First-principles data

Within Stillinger-Weber (force field), ordered Cd0.75Hg0.25Se [No. 160] is found to have a volume of 27.8 Å³/atom.

Within SCAN0, NaLiSeO4 [No. 82] is found to have a calculated minimum direct energy gap of 7.656 eV.

Within DFT-HSE06, Pt5Pb [Cmmm] is found to have a Debye temperature from elastic constants of 202.1 K.

Pb2Ga2O5 [No. 46] was studied in DFT-PBEsol, where its heat of formation equals -1.47 eV/atom.